Calculated properties

crystal & system & method & remark & common logarithm of the rate per bond in s⁻¹ at sorption equilibrium with 1 bar of gas at 400 °C & common logarithm of the rate per bond in s⁻¹ at sorption equilibrium with 1 bar of gas at 900 °C \\
\hline
non-crystalline Al$_{2}$SiO$_{5}$ & reaction Si-O + HF → Si-F + H-O of one molecule with one Si-O bond, one representative site: d(Si–O) = 1.7 Å, attacked Si neighbors 4 O, leaving O neighbors 2 Si + 1 Al, ∠Si–O–X = 92°, 139° from this bond & transition-state theory on r2SCAN+rVV10 & not checked against measurements; a learned potential made the glass; other bonds change too; the search is unsure in glasses with a metal; includes a lasting rearrangement of the glass; no tunnelling or back reaction & -2.1 & 1.2 \\